DFT results

With r2SCAN, we obtain for the metal with the most spin at an O vacancy (charge +1) in amorphous Ga₂O₃ (remark: not checked against measurements; a learned potential made the glass; this method's Ga and In couplings were 30 to 70% too small in two measured radicals; the isotropic part lacks core polarization; such forms are almost never the stable ones; some sites may ionize in a larger cell; some sites aren't minima in HSE06) an isotropic ⁶⁹Ga hyperfine coupling (mean over 36 sites where that is Ga) of 2653 MHz, an isotropic ⁶⁹Ga hyperfine coupling (lowest of 36 sites where that is Ga) of 987 MHz, an isotropic ⁶⁹Ga hyperfine coupling (highest of 36 sites where that is Ga) of 5207 MHz, a scatter (1σ) of the isotropic ⁶⁹Ga hyperfine coupling (over 36 sites where that is Ga) of 1040 MHz and an isotropic ⁶⁹Ga hyperfine coupling (mean over the 9 sites where it's bonded to 4 O) of 1890 MHz.